## the reaction Ir(acac)(CO)2* → Ir(CH3C(O)CC(CH3)O)(CO)2* + H* on Ir(111) precovered with 1.2 acac per nm², 1.61 nm² cell, acac: acetylacetonate
harmonic transition-state theory on r2SCAN+rVV10//rev-vdW-DF2 results
remark: the same calculation in rev-vdW-DF2 missed its lab check on clean surfaces' barriers; may be too fast, as any rise to the separated fragments isn't counted
log10(k<sub>1</sub>/s⁻¹), forward step, T = 200 °C: 5.5
log10(k<sub>1</sub>/s⁻¹), forward step, T = 300 °C: 6.7
log10(k<sub>1</sub>/s⁻¹), forward step, T = 400 °C: 7.5
log10(reaction probability per collision from the gas) at 300 °C, site blocking by the layer ignored: 0.0

## bond scission of adsorbed SiCl<sub>4</sub> that gives SiCl<sub>3</sub>* and Cl* on copper (111)
harmonic transition-state theory on optB88-vdW//rev-vdW-DF2 results
remark: the same calculation in rev-vdW-DF2 missed its lab check on barriers
log10(k<sub>1</sub>/s⁻¹), forward step, T = 200 °C: 4.1
log10(k<sub>1</sub>/s⁻¹), forward step, T = 300 °C: 5.7
log10(k<sub>1</sub>/s⁻¹), forward step, T = 400 °C: 6.8
log10 of the reverse reaction rate per site in s⁻¹ at unit coverages and 300 °C: -0.3
log10 of the reaction probability per incident gas molecule at 300 °C: -5.9

## reaction MoH2Cp2* → MoHCp2* + H* on Mo(321)
harmonic transition-state theory on RPBE//rev-vdW-DF2 results
remark: the barrier may be too low, as DFT didn't follow the whole path; it probably has a faster way to split
log10(k<sub>1</sub>/s⁻¹), forward step, T = 200 °C: 12.6
log10(k<sub>1</sub>/s⁻¹), forward step, T = 300 °C: 12.6
log10(k<sub>1</sub>/s⁻¹), forward step, T = 400 °C: 12.7
log10 of the reverse reaction rate per site in s⁻¹ at unit coverages and 300 °C: 4.9
log10 of the reaction probability per incident gas molecule at 300 °C: 0.0

## Ru(CH3)F4* fragmentation step giving RuF4* + CH3* on an Ru(0001) slab
harmonic transition-state theory on r2SCAN+rVV10//rev-vdW-DF2 results
remark: the same calculation in rev-vdW-DF2 missed its lab check on barriers; further bonds break past the saddle
log10(k<sub>1</sub>/s⁻¹), forward step, T = 200 °C: 10.6
log10(k<sub>1</sub>/s⁻¹), forward step, T = 300 °C: 10.9
log10(k<sub>1</sub>/s⁻¹), forward step, T = 400 °C: 11.2
log10 of the reverse reaction rate per site in s⁻¹ at unit coverages and 300 °C: 5.8

## reaction Al(hfac)Cl* → AlCl* + hfac* on Al-terminated θ-CuAl2(001), hfac: hexafluoroacetylacetonate
harmonic transition-state theory on RPBE//rev-vdW-DF2 results
remark: DFT didn't follow the whole path
log10(k<sub>1</sub>/s⁻¹), forward step, T = 200 °C: 3.0
log10(k<sub>1</sub>/s⁻¹), forward step, T = 300 °C: 4.8
log10(k<sub>1</sub>/s⁻¹), forward step, T = 400 °C: 6.0

## Ti(NH<sub>2</sub>)F<sub>4</sub>*-to-Ti(HF)(NH)F<sub>3</sub>* step over the N/Ti-terminated TiN(100) facet
harmonic transition-state theory on r2SCAN+rVV10//rev-vdW-DF2 results
remark: the same calculation in rev-vdW-DF2 missed its lab check on barriers; no saddle, and the path may rise further
log10(k<sub>1</sub>/s⁻¹), forward step, T = 200 °C: -4.5
log10(k<sub>1</sub>/s⁻¹), forward step, T = 300 °C: -1.3
log10(k<sub>1</sub>/s⁻¹), forward step, T = 400 °C: 0.8
log10 of the reverse rate constant in s⁻¹ at 300 °C: 13.1

## decomposition of surface-bound C<sub>2</sub>H<sub>6</sub> to 2 surface-bound CH<sub>3</sub> fragments on aluminum/scandium-terminated Al<sub>3</sub>Sc(111)
harmonic transition-state theory on optB88-vdW//rev-vdW-DF2 results
remark: the same calculation in rev-vdW-DF2 missed its lab check on barriers
log10(k<sub>1</sub>/s⁻¹), forward step, T = 200 °C: -13.2
log10(k<sub>1</sub>/s⁻¹), forward step, T = 300 °C: -8.5
log10(k<sub>1</sub>/s⁻¹), forward step, T = 400 °C: -5.2
log10 of the reverse reaction rate per site in s⁻¹ at unit coverages and 300 °C: -7.0
log10 of the reaction probability per incident gas molecule at 300 °C: -20.2

## *BBB → *B2 + *B on RuAl(100) (Al-terminated)
harmonic transition-state theory on rev-vdW-DF2 results
remark: this method missed its lab check on barriers; the saddle has no imaginary mode on a rigid slab
log10(k<sub>1</sub>/s⁻¹), forward step, T = 200 °C: -7.1
log10(k<sub>1</sub>/s⁻¹), forward step, T = 300 °C: -3.6
log10(k<sub>1</sub>/s⁻¹), forward step, T = 400 °C: -1.2
log10 of the reverse reaction rate per site in s⁻¹ at unit coverages and 300 °C: 12.6

## SiC_ad → C<sub>ad</sub> + Si_ad on Al/Ir-terminated IrAl(110)
harmonic transition-state theory on rev-vdW-DF2 results
remark: this method missed its lab check on barriers
log10(k<sub>1</sub>/s⁻¹), forward step, T = 200 °C: 7.6
log10(k<sub>1</sub>/s⁻¹), forward step, T = 300 °C: 8.6
log10(k<sub>1</sub>/s⁻¹), forward step, T = 400 °C: 9.2
log10 of the reverse reaction rate per site in s⁻¹ at unit coverages and 300 °C: 6.3

## elementary step SiCl* → Cl* + Si* on the Si-terminated Mo<sub>3</sub>Si(110) slab
harmonic transition-state theory on RPBE//rev-vdW-DF2 results
log10(k<sub>1</sub>/s⁻¹), forward step, T = 200 °C: 8.4
log10(k<sub>1</sub>/s⁻¹), forward step, T = 300 °C: 9.1
log10(k<sub>1</sub>/s⁻¹), forward step, T = 400 °C: 9.6
log10 of the reverse reaction rate per site in s⁻¹ at unit coverages and 300 °C: 10.1

## the reaction Al(C2H5)2Cl* → Al(C2H5)2* + Cl* on Al-terminated Al3Ta(110)
harmonic transition-state theory on RPBE//rev-vdW-DF2 results
log10(k<sub>1</sub>/s⁻¹), forward step, T = 200 °C: 9.3
log10(k<sub>1</sub>/s⁻¹), forward step, T = 300 °C: 9.9
log10(k<sub>1</sub>/s⁻¹), forward step, T = 400 °C: 10.4
log10 of the reverse reaction rate per site in s⁻¹ at unit coverages and 300 °C: 10.9
log10 of the reaction probability per incident gas molecule at 300 °C: -4.3

## the reaction Mo(N(CH3)2)3N* → Mo(N(CH3)2)3* + N* on Mo/N-terminated β-Mo2N(001)
harmonic transition-state theory on rev-vdW-DF2 results
remark: this method missed its lab check on barriers; no saddle, as the path falls straight to the products
log10(k<sub>1</sub>/s⁻¹), forward step, T = 200 °C: 3.8
log10(k<sub>1</sub>/s⁻¹), forward step, T = 300 °C: 5.3
log10(k<sub>1</sub>/s⁻¹), forward step, T = 400 °C: 6.4
log10 of the reverse reaction rate per site in s⁻¹ at unit coverages and 300 °C: 4.4

## Langmuir–Hinshelwood step Al(N(CH3)2)3* + TiI4* → Al(N(CH3)2)3I* + TiI3* on the Al-terminated Al3Ti(110) slab
harmonic transition-state theory on RPBE//rev-vdW-DF2 results
remark: close to its periodic image, so may depend on the cell's size; only an estimate, as no saddle converged
200 °C forward rate constant per site at unit coverages, log10(k/s⁻¹): -0.6
300 °C forward rate constant per site at unit coverages, log10(k/s⁻¹): 1.8
400 °C forward rate constant per site at unit coverages, log10(k/s⁻¹): 3.4
log10 of the reverse reaction rate per site in s⁻¹ at unit coverages and 300 °C: 6.6

## bond scission in SiHBr* yielding SiH* + Br* on hexagonal MoSi<sub>2</sub>(10-11) terminated by Si atoms
harmonic transition-state theory on r2SCAN+rVV10//rev-vdW-DF2 results
remark: the same calculation in rev-vdW-DF2 missed its lab check on barriers
log10(k<sub>1</sub>/s⁻¹), forward step, T = 200 °C: 9.2
log10(k<sub>1</sub>/s⁻¹), forward step, T = 300 °C: 9.8
log10(k<sub>1</sub>/s⁻¹), forward step, T = 400 °C: 10.2

## the reaction HI* + O* → OH* + I* on Rh(111)
harmonic transition-state theory on RPBE//rev-vdW-DF2 results
remark: a lower minimum lies just before the saddle
200 °C forward rate constant per site at unit coverages, log10(k/s⁻¹): 11.1
300 °C forward rate constant per site at unit coverages, log10(k/s⁻¹): 11.3
400 °C forward rate constant per site at unit coverages, log10(k/s⁻¹): 11.4

## surface reaction CH<sub>3</sub>NCH_ads → CH<sub>3</sub>N_ads + CH_ads at the Al/Rh-terminated (110) surface of RhAl
harmonic transition-state theory on r2SCAN+rVV10//rev-vdW-DF2 results
remark: the same calculation in rev-vdW-DF2 missed its lab check on barriers
log10(k<sub>1</sub>/s⁻¹), forward step, T = 200 °C: -3.4
log10(k<sub>1</sub>/s⁻¹), forward step, T = 300 °C: -0.5
log10(k<sub>1</sub>/s⁻¹), forward step, T = 400 °C: 1.5
log10 of the reverse reaction rate per site in s⁻¹ at unit coverages and 300 °C: 2.5